Computed values

Al$_2$GaFe$_5$ [I4/mmm], neutral iron vacancy (next to 8 Fe), supercell of 32 atoms; PBEsol+DMFT; largest lasting moment of a d shell in the paramagnet: 2.147 μB; largest instantaneous moment of a d shell: 2.503 μB
SnTiSe$_4$ [P2/c], 2D slab, 1L; PBEsol+DMFT; largest lasting moment of a d shell in the paramagnet: 0.000 μB; largest instantaneous moment of a d shell: 1.443 μB
ZnNbTi$_2$ [I4/mmm]; PBEsol+DMFT; largest lasting moment of a d shell in the paramagnet: 0.218 μB; largest instantaneous moment of a d shell: 1.774 μB
VInCaF$_6$ [P312], neutral interstitial copper atom, supercell of 27 atoms; PBEsol+DMFT; largest lasting moment of a d shell in the paramagnet: 2.944 μB; largest instantaneous moment of a d shell: 3.003 μB